When La on B's site in zinc-blende BP in F-43m (neutral, La relaxed off the site, 1e20 defects/cm³) is calculated with PBEsol (partly with r²SCAN force constants) + T-matrix and Boltzmann transport (remark: the same calculation in r2SCAN missed its lab check; from a small supercell, whose images affect the defect strongly; the force constants are rough), the κph at T = 200 K is 108 W/m·K, the κph at T = 400 K is 75.5 W/m·K and the κph at T = 600 K is 61.6 W/m·K.
When a cobalt-for-aluminum substitution in AlSb is calculated with r²SCAN+rVV10 with HSE06 band edges (remark: spin-orbit coupling matters here, and is left out; less sure for a partly filled d or f shell; a charge may not be stable; this method missed its lab check), the charge-state transition level (-1/-2) referenced to the VBM is 1.66 eV and the charge-state transition level (-1/-2) under the CBM is 0.09 eV.
When Cu₂As in P4/nmm, #129 (geometry optimized at the r²SCAN level) is calculated with r²SCAN + Boltzmann transport with a constant mean free path (remark: not checked against measurements), the transverse orbital magnetoresistance Δρ/ρ at Bλ = 100 T nm (averaged over three axes) is 1.0 %, the transverse orbital magnetoresistance Δρ/ρ at Bλ = 1000 T nm (averaged over three axes) is 31 %, the orbital LMR at B × MFP = 100 T nm (mean of three axes) is 0.47 % and the orbital LMR at B × MFP = 1000 T nm (mean of three axes) is 13 %.
When the reaction N-H* + WOCl4 → N-WOCl3* + HCl on a-Si₃N₄ with an areal density of 4.3 per nm² for NH₂ and 4.3 per nm² for NH (1.16 nm² supercell, gas pressure 10 Pa) is calculated with transition-state theory on r²SCAN+rVV10 (remark: this method missed its lab check on sticking probabilities; its edge-sharing tetrahedra may be unusually reactive; one patch of a glass that a learned potential made; the saddle may be that of another motion; the slab has a lower form), the log10(k_rev/s⁻¹) at 250 °C is 12.3 and the decadic logarithm of the reaction probability per incident molecule at 250 °C is 0.0.
When Ni dopant on the Si sublattice at the C core of the 90° Shockley partial on the basal plane in SiC in P6₃mc, #186 (4H polytype, Burgers vector 1/3⟨1-100⟩, line along ⟨11-20⟩, glide plane (0001), core structure: glide set, with the double-period reconstruction, one defect per 12.3 Å of line) is calculated with r²SCAN (remark: this method missed its lab check in Si), the binding energy to the dislocation (positive = attractive) at a Fermi level 0.48 eV above the VBM is 1.41 eV and the binding energy to the dislocation (positive = attractive) at a Fermi level 2.4 eV above the VBM is 1.03 eV.
When the ledge along [011] on the (100) surface terminated by the Al layer of RuAl in Pm-3m, #221 (unreconstructed, one layer high, from the vicinal (3 -1 1) surface with terraces 6.3 Å wide, second lowest-energy edge termination in PBEsol at midway chemical potentials, whose least coordinated atom is Al with 4 neighbours, with 1 more Al atom per period than the crystal and its terraces would have) is calculated with GGA-PBEsol, the E_step(unrelaxed) − E_step(relaxed) per step period is -91 meV, the number of extra broken bonds per step period relative to the terraces (3.09 Å cutoff) is 12, the translational period parallel to the ledge is 4.21 angstrom and the step height is 2.98 angstrom.
We ran r²SCAN ΔSCF on a Zn atom (with a share of the trapped electrons; neighbours O at 1.95, 2.08 and 2.09 Å; nearest metal Zn at 2.49 Å; 1.3 Å from the defect) at an O vacancy (charge 0; the missing O was bonded to 1 Ga and 3 Zn; nearest metals Zn at 1.3 Å, Zn at 1.6 Å, Zn at 1.8 Å, Ga at 2.3 Å and Zn at 3.3 Å) in amorphous gallium zinc oxide with an atomic Ga:Zn ratio of 1:5 (remark: not checked against measurements; a learned potential made the glass) and found that its Zn 2p core-level binding energy shift relative to the Zn average in the defect-free film is 0.34 eV.
When the gas-phase DEA reaction TaHF₄ + e⁻ → TaHF₃ + F⁻ is calculated with PBE0-D3(BJ)//ωB97X-D3(BJ) (remark: not checked against measurements), the thermodynamic threshold energy at 0 K is 2.72 eV.
When a free-standing HfO₂ slab (parent phase: tetragonal P42/nmc, orientation: (100), cation layers: 8) (indexing cell: 3.6 × 3.6 × 5.2 Å, adsorbate: O (as peroxide), coverage per face: 1 O per 37 Å² cell) is calculated with r²SCAN+rVV10 (remark: not checked against measurements; it may have no barrier to the lower form; only metastable), the mean interplanar spacing of cation planes 1 and 2 over both film surfaces, indexed from each surface inwards is 1.446 angstrom, the mean interplanar spacing of cation planes 2 and 3 over both film surfaces, indexed from each surface inwards is 1.976 angstrom, the mean interplanar spacing of cation planes 3 and 4 over both film surfaces, indexed from each surface inwards is 1.722 angstrom and the mean interplanar spacing of cation planes 4 and 5 over both film surfaces, indexed from each surface inwards is 1.831 angstrom.
When the Mo(C₆H₆)* → Mo* + C₆H₆* step on silicon-terminated Mo₃Si(110) is calculated with rev-vdW-DF2 (remark: a much lower path may exist; DFT didn't follow the whole path), the molybdenum-carbon distance in the activated complex (bond being broken) is 3.40 angstrom, the ν_imag of the transition state (magnitude, slab frozen) is 48 cm-1, the Q_ads^TS (Bader, net) is -1.17 e and the ZPE difference between transition state and initial state is -0.06 eV.
When the reaction Al(CH3CH(CH3)O)(C2H5)2* → Al(CH3CH(CH3)O)(C2H5)* + C2H5* on Al-terminated γ-TiAl(110) is calculated with harmonic transition-state theory on rev-vdW-DF2 (remark: this method missed its lab check on barriers), the log10(kf/s⁻¹) at 200 °C is 12.3, the log10(kf/s⁻¹) at 300 °C is 12.3, the log10(kf/s⁻¹) at 400 °C is 12.4, the log10 of the reverse rate constant in s⁻¹ at 300 °C, per site at unit coverages is 10.9 and the log10 of the fraction of gas-phase collisions with the surface that lead to reaction at 300 °C is 0.0.
When HfI4 adsorbed on a full inhibitor layer of butanal (bound by butanal → C4H7O* + ½ H2; 3.8 per nm²), less one molecule per cell, on clean Ru(0001) (1.57 nm² supercell, gas pressure 10 Pa) is calculated with transition-state theory on r²SCAN+rVV10 (remark: not checked against measurements; with estimated vibrations), the log10 of the fractional coverage of physisorbed or chemisorbed intact molecules in equilibrium with the gas at 250 °C, not counting reactions is 0.0.